First-principles data

r2SCAN on HSE06 geometries run on wurtzite GaN, Au at an interstitial site (Au_i), charge +2, spin 1/2, about Cs symmetry, nucleus: Ga with 4 N at 1.95 to 1.98 Å, 2.75 Å from the atom with the most spin (remark: the sign means little, as η is near 1) finished: quadrupole coupling eQVzz/h of ⁶⁹Ga = 8.67 MHz